1. regular O atom near the interface of amorphous Al2O3 on β-Ga2O3(-201), 5.4 Å into the amorphous Al2O3 from interface 2, total charge +1, reaction: O-H → H on another O, sought towards the channel's middle: r²SCAN (remark: one path at one site in one model; the reactants have a lower arrangement; the products have a lower arrangement; not checked against measurements) reaction energy 0.36 eV
2. normal Ge-Ge bond near the interface between nitrided GeO₂ and Ge(001), 1.1 Å into the Ge from interface 2, total charge 0, reaction: among the atoms of Ge-Ge + H2O, a step that breaks Ge-Ge and O-H and forms Ge-H and Ge-H: HSE (remark: one path at one site in one model; not checked against measurements) reaction energy 1.05 eV
3. dangling bond on an As atom back-bonded to one As, one Ga and one In, near the interface between Al₂O₃ and In₀.₅Ga₀.₅As(001) terminated by As, 1.3 Å into the In0.5Ga0.5As from interface 1, the upper As-terminated (001) face of In0.5Ga0.5As against Al2O3, total charge 0, reaction: As-H + HF → As-F + H2: RPBE (remark: one path at one site in one model; an end point may not be fully relaxed; the path dips below its start; not checked against measurements) reaction energy 0.11 eV
4. missing O atom near the interface of amorphous Al₂O₃ with amorphous InGaZnO₄, 1.2 Å into the amorphous Al2O3 from interface 1, total charge +1, reaction: H in the O vacancy → the vacancy + H on a nearby anion: HISS (remark: one path at one site in one model; the reactants have a lower arrangement; the products have a lower arrangement; not checked against measurements) reaction energy 1.04 eV
5. Si dangling bond (backed by one Ge, one O and one Si) near the interface of HfO₂/SiO₂ on Si₀.₅Ge₀.₅(001) strained to Si, 0.7 Å into the Si0.5Ge0.5 from interface 1, the upper (001) face of Si0.5Ge0.5 against SiO2, total charge 0, reaction: Si• + H2O → Si-OH + H: HISS (remark: one path at one site in one model; the molecule starts bonded to another atom; the released atom ends up bonded, not free; the products have a lower arrangement; not checked against measurements) reaction energy 1.42 eV
6. missing O atom near the interface of amorphous SiO₂ with amorphous InGaZnO₄, 0.7 Å into the amorphous InGaZnO4 from interface 2, total charge +1, reaction: H in the O vacancy → the vacancy + H on a nearby anion: HISS (remark: one path at one site in one model; the reactants have a lower arrangement; the products have a lower arrangement; not checked against measurements) reaction energy 0.53 eV
7. an O vacancy near the interface of amorphous Al2O3 on bixbyite In2O3(001), 0.1 Å into the amorphous Al2O3 from interface 1, total charge +2, reaction: H in the O vacancy + H on a nearby anion → the vacancy + H2: r²SCAN (remark: one path at one site in one model; an end point may not be fully relaxed; may include a change elsewhere in the stack; the path dips below its end; the reactants have a lower arrangement; not checked against measurements) reaction energy -0.17 eV
8. near-interface Si dangling bond backed by three Si, Al₂O₃ on Si(001), 0.9 Å into the Si from interface 1, the upper (001) face of Si against Al2O3, total charge 0, reaction: Si• + HF → Si-F + H: RPBE (remark: one path at one site in one model; the start was held apart, and is no minimum; the released atom ends up bonded, not free; the path dips below its start; not checked against measurements) reaction energy 0.14 eV
9. near-interface Si dangling bond backed by three Si, HfO₂ on Si(001), 0.6 Å into the Si from interface 1, the upper (001) face of Si against HfO2, total charge +1, reaction: among the atoms of Si-H + H on an anion, a step that breaks Si-H and O-H and forms Si-H and O-H: r²SCAN (remark: one path at one site in one model; the end is hardly a minimum; the reactants have a lower arrangement; the end differs between HSE06 and r2SCAN; the same calculation in HSE06 missed its lab check) reaction energy 1.31 eV
10. threefold-coordinated N with a dangling bond (bonded to three Ga) near Si₃N₄/GaN interfaces on polar GaN faces, 0.8 Å into the GaN from interface 2, the N face, (000-1), of GaN against Si3N4, total charge +1, reaction: N-H + H on an anion → bare N + H2: HSE (remark: one path at one site in one model; the end is hardly a minimum; a lower spin state wasn't relaxed; not checked against measurements) reaction energy 5.99 eV
11. C3≡Si• dangling bond near the SiO₂/4H-SiC(11̄00) interface, 0.3 Å into the 4H-SiC from interface 2, total charge 0, reaction: Si• + H2 → Si-H + H: r²SCAN (remark: one path at one site in one model; the end was held apart, and is no minimum; the same calculation in HSE06 missed its lab check) reaction energy 0.75 eV
12. unsaturated bond on a Ga atom bonded to three N atoms, close to the interface of Si₃N₄ on the polar faces of Al₀.₂₅Ga₀.₇₅N, 0.6 Å into the Al0.25Ga0.75N from interface 1, the metal face, (0001), of Al0.25Ga0.75N against Si3N4, total charge 0, reaction: among the atoms of Ga• + HF, a step that breaks Al-H and N-H and forms H-H: r²SCAN (remark: one path at one site in one model; a carrier stays in the bands, so the reacting atoms have another charge; not checked against measurements) reaction energy 0.88 eV